Calculated properties

- gas-phase reaction SbHMe2 → SbMe2 + H: ωB97M-V//PBE0-D3(BJ) bond-breaking enthalpy at 298 K 276.2 kJ/mol, reaction Gibbs free energy at 298 K and 1 bar 243 kJ/mol, reaction Gibbs free energy at 500 K and 1 bar 220 kJ/mol, reaction Gibbs free energy at 700 K and 1 bar 196 kJ/mol
- gas-phase reaction WOCl4(py) → WOCl4 + pyridine, py: pyridine: CCSD(T)//PBE0-D3(BJ) bond-breaking enthalpy at 298 K 104.2 kJ/mol